When the gas-phase reaction TiHCl3 → TiCl2 + HCl is calculated with CCSD(T)//PBE0-D3(BJ) (remark: not checked against measurements), the enthalpy change of the reaction at 298 K is 231.4 kJ mol⁻¹.
When a surface Rh atom (bonded to 9 Rh, and to S of the adsorbate; 0.1 Å above the adsorbate-free surface's top heavy atom) beside reacted thiophene (rearranged) on clean Rh(111) surface (1.01 nm⁻² coverage) is calculated with r2SCAN+rVV10 (remark: other products may be lower), the minimum Rh–Rh bond length is 2.68 Å, the max. Rh-Rh bond distance is 2.74 Å and the d(Rh–S_ads) is 2.25 Å.
When H at an interstitial site in amorphous In-Zn oxide (In:Zn = 5:1 at. ratio) (-1 charge state, H–Zn and H–In bond lengths 1.69 and 1.98 Å, shortest H···O distance 2.57 Å) is calculated with DFT-r2SCAN (remark: a learned potential made the glass; this method's wavenumbers just missed their lab check), the highest harmonic wavenumber of H is 1322 cm^-1 and the QTAIM charge of H is -0.44 e.
We ran r2SCAN on r2SCAN+rVV10 geometries on one Kr atom in glassy Si$_2$N$_2$O (lowest-energy solute site in one amorphous cell, centred 2.4 Å from the nearest atom of the solute-free host, minimum solute–host separation r(Kr–O) = 2.65 Å) (remark: not checked against measurements; a learned potential made the glass) and found that its dissolution energy (referenced to the free gas, negative if favorable) is 1.76 eV.